{"compound": "Ba₃Al₁₁", "space_group": "Immm", "method": "r²SCAN", "interband ε2 (3 eV)": 15, "interband ε2 (5 eV)": 3.7}
{"compound": "CaPtCuGa₂", "space_group": "P4/nmm", "method": "r²SCAN", "interband ε2 (3 eV)": 5.1, "interband ε2 (5 eV)": 6.4}
{"compound": "Ni₈Ge₂As", "space_group": "C2/m", "method": "r²SCAN", "interband ε2 (3 eV)": 9.2, "interband ε2 (5 eV)": 8.6}
{"compound": "MgHf₃Co₄", "space_group": "R3̄m", "method": "r²SCAN", "interband ε2 (0.5 eV)": 45, "interband ε2 (0.75 eV)": 14, "interband ε2 (1 eV)": 13, "interband ε2 (1.25 eV)": 13, "interband ε2 (1.5 eV)": 12, "interband ε2 (2 eV)": 18}